First-principles data

Q: What does r2SCAN meta-GGA give for Zn3Al2Se6 (R3)?
A: The average volume per atom is 23.9 Å^3/atom.

Q: What does DFT (PBE) give for tetragonal Mo1 Na1 O6 Re1 (P4/nmm, tetragonal)?
A: The average volume per atom is 12.6 Å^3/atom.

Task: estimate the rev-vdW-DF2 result for tetragonal Bi1 K2 Mg2 Sb1 (P4mm, tetragonal).
Answer: average volume per atom 32.4 Å^3/atom

Task: estimate the r2SCAN meta-GGA result for hexagonal Hf9 Ir1 Os3 Si1 (P6₃/mmc, hexagonal).
Answer: average volume per atom 19.0 Å^3/atom